Simulation summary

NiAl thermal ALD (Ni(Me-amd)2/purge/Al(CH3)3/purge/H2/purge) on NiAl(110) with mixed Al/Ni termination, doses: 10 Pa for 2 s then 100 Pa for 10 s then 100 Pa for 10 s, with 5 s purges, Me-amd: N,N'-dimethylacetamidinate | a mean-field microkinetic model on r²SCAN+rVV10//rev-vdW-DF2 (worse than guessing on published processes) (remark: this model missed its lab check; growth from the precursor alone may be false; the precursor already loosens a ligand as it lands; the model has no sink for the precursor's carbon, so any that stays limits growth; self-limited growth, off the film's composition, with solid AlN favoured) | net GPC (Al, 200 °C) 2.3 atoms/nm² | net GPC (Ni, 200 °C) 3.6 atoms/nm²
the gas-phase dissociative electron attachment e⁻ + Fe(CO)(NO) → Fe(CO) + NO⁻ | PBE0-D3(BJ)//ωB97X-D3(BJ) (remark: not checked against measurements; the double hybrid and the other functionals disagree; a ground state's spin is unsure) | thermochemical onset at 0 K 2.11 eV
(2×1)-reconstructed Si(100) carrying one H on every dimer atom, etch step (*Si)SiCl3 + HCl(g) → *SiH + SiCl4(g) (HCl breaking the last Si-Si back bond; once the site has reacted with 2 HCl), A = 1.18 nm² per surface cell | rev-vdW-DF2//r²SCAN+rVV10 (remark: r2SCAN+rVV10 missed its lab check on barriers; a lower path may exist; includes a rearrangement after desorption; other bonds change too) | overall activation energy with desorption included, taken as the largest climb from any state to a later one 2.07 eV
gaseous butylamine (BuNH2), N atom (bonded to 2 H and C), single molecule in vacuum | r²SCAN+rVV10 | length of the N–H bond 1.01 Å | length of the N–C bond 1.46 Å
Al_Si in C54-TiSi2(131) (Si/Ti termination, site depth 2.8 Å), indexed with a < b < c | BEEF-vdW on rescaled rev-vdW-DF2 geometries (remark: the same calculation in rev-vdW-DF2 missed its lab check on pure metals) | E_f(Al_Si) with respect to solid Al and Si 0.39 eV | ΔE_seg (this site minus the equivalent site at 4.6 Å depth) 0.00 eV
SnO2 (P42/mnm) with Zr on 2.08% of the Sn sites (5.7×10²⁰ cm⁻³), periodic array of neutral dopants, at the undoped r2SCAN lattice, no spin-orbit coupling | TASK on r²SCAN geometries (remark: not checked against measurements) | mean energy of the second-lowest Zr d level in the conduction band (above the valence band edge) 6.22 eV | bottom of the second-lowest Zr d level in the conduction band (above the valence band edge) 5.76 eV | top of the second-lowest Zr d level in the conduction band (above the valence band edge) 6.41 eV | filling of the second-lowest Zr d level in the conduction band 0.0 % | share on Zr of the second-lowest Zr d level in the conduction band 56 %
amorphous Si3N4 with 4.3×10¹⁴ cm⁻² NH2 and 4.3×10¹⁴ cm⁻² NH, reaction N-H* + Hf(NEtMe)4 → N-Hf(NEtMe)3* + HNEtMe (Hf(NEtMe)4 = tetrakis(ethylmethylamido)hafnium) at a full inhibitor layer of acetic acid (bound by AcOH + NH2* → C2H3O2* + NH3; 4.3 per nm²), less one molecule per cell,, 1.16 nm² slab cell, gas phase at 10 Pa | transition-state theory on r²SCAN+rVV10 (remark: not checked against measurements; its edge-sharing tetrahedra may be unusually reactive; one patch of a glass that a learned potential made; the slab has a lower form; with estimated vibrations) | log10 of the rate constant of the reverse reaction in s⁻¹ at 250 °C 11.5 | log10 of the reactive sticking probability at 250 °C -10.3
tetragonal HfO2:Al,Nb (P42/nmc, 6.25% Al and 6.25% Nb relative to all cations), epitaxial constraint: polar phase (001), biaxial strain 0%, orientation of lowest energy for this phase, 1 SQS, Hf28Al2Nb2O64 | DFT (LDA) (remark: not checked against measurements; the tetragonal cell is distorted, and is tetragonal only on average) | tr(ε∞)/3 5.15
one Ru atom on free-standing monolayer h-BN with a 21.8° tilt boundary of pentagons and heptagons, with B-B bonds | HSE06+rVV10 on r²SCAN+rVV10 geometries (remark: not checked against measurements; assumes that the spin changes freely) | out-of-plane diffusion barrier across the sheet from the top side, from the landing site 2.74 eV | through-sheet diffusion barrier from below, starting at the landing site 2.53 eV
isolated Rh adatom at an Cu-alloyed B-type step edge on Rh(111) (Cu in alternate edge sites) | transition-state theory on RPBE with PBEsol's prefactor (remark: the same calculation in r2SCAN+rVV10 missed its lab check on barriers; the adatom is metastable, as it's lower once it enters or rearranges the surface; the added element's arrangement is assumed; the prefactor is assumed, and may be tenfold off) | step-edge exchange rate per path for adatom descent at 25 °C 5.1e+09 s⁻¹ | step-edge exchange rate per path for adatom descent at 100 °C 1.7e+10 s⁻¹ | step-edge exchange rate per path for adatom descent at 250 °C 7e+10 s⁻¹
*Al(N(CH3)2)3 + *TiI4 → *Al(N(CH3)2)3I + *TiI3 step over the Al-terminated γ-TiAl (110) facet | r²SCAN+rVV10//rev-vdW-DF2 (remark: this method puts whole depositions too far uphill; the energy of spin polarization is rev-vdW-DF2's; an adsorbed state has a lower form, perhaps behind a barrier; the slab's lower magnetic state isn't used) | energy change of the surface reaction, each species adsorbed on its own -1.45 eV
amorphous In-Ga-Zn oxide (In:Ga:Zn = 2:1:1), Ga atom (bonded to 4 O; 3.55 Å from the defect) at an O vacancy holding one H (charge +1; as H on metal; the missing O was bonded to 2 Ga and 1 Zn; nearest metals Ga at 1.8 Å, Zn at 1.9 Å, Ga at 2.6 Å, Ga at 2.7 Å and Ga at 3.7 Å) | HSE06 on r²SCAN geometries (remark: such values missed their lab check; a learned potential made the glass) | C_Q(⁷¹Ga) 19.2 MHz
rutile SnO2 [P4_2/mnm], Zn substituting for Sn, lowest-energy structure taken separately for each charge | HSEsol (remark: the supercell may bias an open shell's anisotropy; not checked against measurements) | lowest of the three principal elastic dipole components, charge -1, Fermi level pinned to the VBM (positive = lattice dilation) 1.2 eV | P2 (principal elastic dipole components ordered P1 ≤ P2 ≤ P3, positive = expansive), q = -1, EF = E_VBM 1.2 eV | highest elastic dipole principal value for the defect with charge -1, Fermi level at the top of the valence band (expansion positive) 6.1 eV
4H-SiC(0001), with one H on each top Si atom, after adsorbing 2.0 HCl per nm², removal of one surface atom as SiH3(g), A = 0.98 nm² per surface cell | RPBE//r²SCAN+rVV10 (remark: not checked against measurements; a rebuilt layer, which a real surface needn't reach; an upper bound; on the hexagonally stacked one of this polytype's two terraces) | lowest removal energy found among the sites, with any ligands supplied by the surface 2.67 eV
Si0.5Ge0.5(100), with OH on each dimer's Si and H on its Ge, on alternate sides of the row, band of the bend of GeH bonded to three Si (mixed with the bend of GeH bonded to two Ge and Si; 2 modes per cell), A_cell = 1.2 nm² | r²SCAN+rVV10 (remark: not checked against measurements; this method's intensities are noisy on Si and Ge, and weak ones by twofold or more; one random arrangement of the alloy) | integrated IR absorption intensity per cell, polarised along the surface normal 1.8 km/mol
zinc-blende ZnSe, O at an interstitial site | DFT-HSE06 (remark: a lower state may be missing; the host's gap may be too narrow; this method missed its lab check) | (0/2−) CTL above the VBM 1.67 eV | (0/2−) CTL below the CBM 0.75 eV
c-Ge (Fd-3m) at a substitutional Sb doping level of 6.8×10²⁰ cm⁻³ (atomic fraction 1.56%), periodically doped with neutral impurities, r2SCAN cell parameters from before doping, excluding SOC, CB edge read at the L point | DFT-r2SCAN (remark: not checked against measurements) | Γ-valley energy relative to the conduction band minimum in the undoped host -0.062 eV | Gamma-valley energy shift with respect to the CB edge due to doping 0.020 eV | energy above the CBM of the electron valley 0.81 of the way from the zone center to X, without doping 0.346 eV | Δ-valley shift with respect to the CB edge due to doping (valley at 0.81 of Γ→X) -0.017 eV
the reaction CH3C(C)C(C)CH2* → CH2C(C)C(C)CH2* + H* on Ru(0001) precovered with 3.9 O per nm², 1.02 nm² cell | harmonic transition-state theory on rev-vdW-DF2 (remark: this method missed its lab check on clean surfaces' barriers; the layer rearranges into a higher form than its reference, and a lower one may exist) | log10 of the rate constant of the forward reaction in s⁻¹ at 200 °C 3.3 | log10 of the rate constant of the forward reaction in s⁻¹ at 300 °C 4.9 | log10 of the rate constant of the forward reaction in s⁻¹ at 400 °C 6.1 | log10 of the reverse rate constant in s⁻¹ at 300 °C, per site at unit coverages 6.7
NH2 adsorbate on TiN(111) with a mixed O/O-H termination (2:1) that completely fills the next-layer N sites, coverage 1.08 per nm², reacted: NH3 (with H from the surface, unbound) | vdW-DF2 (remark: not checked against measurements; an idealized termination; other products may be lower) | reactive adsorption energy from the gas (negative if exothermic) -3.29 eV
gaseous TeEtCl, name: chloro(ethyl)tellurium | PBE0-D3(BJ)//ωB97X-D3(BJ) (remark: not checked against measurements) | vertical IP 8.18 eV | first adiabatic ionization energy 8.12 eV | vertical EA 0.46 eV | AEA 1.50 eV | vertical detachment energy (VDE) of the anion 2.52 eV
2H-MoS2 [P6_3/mmc], Pt substituting for Mo | DD-RSH-CAM | nearest-neighbour Pt–S distance, charge state -2 2.30 Å | Δr(Pt) from the lattice site, q = -2 0.65 Å
extra F atom at an interstitial site in a stack of monoclinic HfO2(010) between TiN(001) electrodes, within the electrode, d = 2.3 Å from interface 1, 9.4×10¹³ cm^-2 | DFT-r2SCAN (remark: one site in one model; the defect moves or rebonds away from this site; not checked against measurements) | formation energy with EF at the electrode Fermi level, relative to F2 molecules 0.87 eV
SiHI2 adsorbed on Si-terminated PtSi(011) (axes b < a < c) precovered with 3.8 CH2CHCH2 per nm², lateral cell area: 1.58 nm² | rev-vdW-DF2 | shortest adsorbate-surface Si-Si bond length 2.37 Å | longest I-Si bond length in the adsorbate 2.50 Å | r(Si–H) within the adsorbate 1.49 Å
Ir [Fm-3m], complex formed by two interstitial carbon atoms, supercell of 108 sites, pair distance 4.11 Å, 1 shared host neighbour, each C with 6 neighbouring Ir | DFT-r2SCAN (remark: not checked against measurements) | E_bind (> 0 attractive, < 0 repulsive) -0.476 eV